Simulation summary

At the harmonic transition-state theory on optB88-vdW//rev-vdW-DF2 level, HCl dissociation (HCl* → Cl* + H*) on Al3Ti(110), Al terminated, at a Cl precoverage of 11.4 per nm² (periodic surface cell of 1.4 square nanometres) (remark: the same calculation in rev-vdW-DF2 missed its lab check on clean surfaces' barriers; the layer has a lower arrangement that the search missed; the surface itself rearranges; counts from the reactant's rearranged layer; the top may be too high, as its layer is in a higher form than the reactant's; may include a further rebuilding of the surface) shows a log10(reaction probability per collision from the gas) at 300 °C, site blocking by the layer ignored of -4.8. At the r²SCAN+rVV10 with HSE06 band edges level, Zn on Pb's site in rock-salt PbSe in Fm-3m (remark: this method missed its lab check) shows an only stable charge state of 0.00 e. According to ωB97M-V/SMD//B3LYP-D4, the intermediate in aqueous H2O2 oxidation of the Si-Ge bond in the SiF3-Ge(GeH3)3 SiGe cluster model (3 further explicit waters, etchant at 1 mol/L, multistep oxidation; at this point: adduct) has a Si-Ge Wiberg bond order (bond to the leaving group) of 0.83, an IAO-derived charge of the silicon center of 1.70 e, a q_IAO(leaving Ge) of -0.23 e and a Si-O WBO (newly formed bond) of 0.52. At the r²SCAN+rVV10//rev-vdW-DF2 level, CH3OH* → CH3O* + H* on Rh(111) at a MeCp precoverage of 1.9 nm⁻² (periodic surface cell of 1.57 square nanometres) (remark: not checked against measurements; the slab's lower magnetic state isn't used) shows a reaction energy for separately adsorbed reactants and products of -0.31 eV.